{"compound": "PrPdGeSi", "space_group": "Cmcm", "method": "DFT (r2SCAN)", "middle principal plasma frequency normalised by the highest": 0.96, "α_sol (flat surface) [%]": 42, "daylight transmittance at a film thickness of 10 nm [%]": 28, "Q_LSP (−ε′/ε″) at 633 nm": 0.03, "reflectance at 633 nm [%]": 52, "ΔR between polarizations at 633 nm [points]": 15}
{"compound": "Ag2InGaTe4", "space_group": "I-4", "method": "hybrid DFT (HSE06)", "smallest vertical energy difference, up to 5 eV, between the electron band and the next band near the conduction band edge in HSE06 [eV]": 1.54}
{"compound": "InVO4-III", "experiment": "InVO4 (phase not stated): density = 4.61 g/cm³ (crystalline phase)", "method": "hybrid DFT (HSE06)", "theoretical lowest direct bandgap [eV]": 4.83, "crystallographic density Dx [g/cm^3]": 4.67, "decomposition energy (negative if stable) [meV atom⁻¹]": -27}
{"compound": "orthorhombic CrVO4", "method": "hybrid DFT (HSE06)", "theoretical lowest direct bandgap [eV]": 3.99}